Calculated properties

Within r2SCAN+rVV10, Cs2LiSb2Sc (Ibam) is found to have an energy offset between the first and second valence bands of 0.62 eV.